First-principles data

[DFT-HSE06] ordered ZnSe0.875S0.125 in F-43m, carriers: both: minimum vertical separation between the two lowest conduction bands near the CBM (HSE06, up to 5 eV) = 1.15 eV, hole mass m_h along the lowest-mass direction with the HSE06 hybrid functional = 0.69 m₀, HSE06-calculated hole mass m_h along the highest-mass direction = 0.69 m₀, assured HSE06 hole DOS effective mass = 1.05 m₀, valence band complexity factor N_v*K* from HSE06 = 1.9, assured hole Fermi surface complexity factor (HSE06) = 1.9